First-principles data

When the (100) HfNi$_{2}$Si$_{2}$ surface (I4/mmm) (9.3 Å film) is calculated with r²SCAN, the surface energy σ is 2.4 J/m^2.

We ran GGA-PBEsol on the (110) surface of tetragonal WSi2 (I4/mmm) (11.4 Å film) (remark: doubtful: it includes the strain energy of another functional's geometry) and found that its surface energy σ is 2.6 J/m^2.

We ran GGA-PBE on the (001) monoclinic zirconium(IV) oxide surface (P2$_{1}$/c) (5.3 Å film) and found that its surface energy σ is 1.0 J/m^2. In experiments on ZrO2 (monoclinic, P21/c), the mean surface energy is 2.9 J/m² (surface enthalpy, hydrated surface, averaged over facets, calorimetry on nanoparticles).

When the (010) Ir$_{3}$Pt surface (Pmmn) (5.8 Å film) is calculated with GGA-PBE (remark: doubtful: it includes the strain energy of another functional's geometry), the surface energy σ is 2.6 J/m^2.

When the (100) surface of α-ZrSi (Pnma) (13.9 Å film) is calculated with GGA-PBEsol, the surface energy σ is 2.6 J/m^2.

When the (010) surface of In4O3Te3 (Cm) (6.3 Å film) is calculated with GGA-PBEsol, the surface energy σ is 0.5 J/m^2.

When the (111) Mg$_{3}$Bi surface (Pm$\bar{3}$m) (15.8 Å film) is calculated with PET-MAD-S 1.6 (machine-learned potential), the surface energy σ is 0.5 J/m^2.

We ran GGA-PBEsol on the (100) surface of Ti2Cu (I4/mmm) (7.2 Å film) and found that its surface energy σ is 2.3 J/m^2.

When the (11$\bar{2}$0) TlAlSSe surface (R3m) (3.7 Å film) is calculated with LDA, the surface energy σ is 0.2 J/m^2.

When the (010) ordered Zr$_{0.5}$Ti$_{0.5}$Si surface (Pmc2$_{1}$) (10.3 Å film) is calculated with GGA-PBE (remark: doubtful: it includes the strain energy of another functional's geometry), the surface energy σ is 2.3 J/m^2.

When the (11$\bar{2}$0) ordered Zn$_{0.5}$Cd$_{0.5}$Se surface (R3m) (8.3 Å film) is calculated with PET-OMat-S (machine-learned potential), the surface energy σ is 0.2 J/m^2.

When the (110) PtNiSi$_{2}$ surface (P4mm) (6.9 Å film) is calculated with r²SCAN, the surface energy σ is 0.8 J/m^2.